DFT results

ScCa2BiO6 (space group R3, no. 146), +3.38% [0001]/[11-20] shear strain / GGA-PBEsol / calculated band gap: 2.2 eV
ZrSe2 (space group C2/m, no. 12) / GGA-PBEsol / volume: 25 Å³/atom
HfTiSn (space group I4mm, no. 107) / r2SCAN+SOC / calculated band gap: 0.0 eV
Ni5SbTe2 (space group I4/mmm, no. 139), pressurized to 8 GPa / r2SCAN+rVV10 / lattice constant a: 3.660 Å / lattice constant c: 18.19 Å / density: 9.137 g/cm³ / mean distance to the nearest neighbour: 2.482 Å / shortest distance from Sb to its first shell of neighbours: 2.548 Å / longest distance from Sb to its first shell of neighbours: 2.588 Å
ordered PbS0.8Se0.2 (space group C2/m, no. 12) / DFT-LDA / volume: 25 Å³/atom
Sc2Nb2O7 (space group C2/m) / GGA-PBEsol / volume: 14 Å³/atom
NbPt2 (space group Fd-3m) / MACE-MPA-0 (machine-learned potential) / lowest optical phonon at the zone centre (negative if imaginary): -59.34 cm⁻¹
FeCu3C6N6 (space group P-31m, no. 162) / r²SCAN (remark: doubtful: the run may have ended in a false, metastable or unconverged electronic or spin state) / lowest optical phonon at the zone centre (negative if imaginary): -693.5 cm⁻¹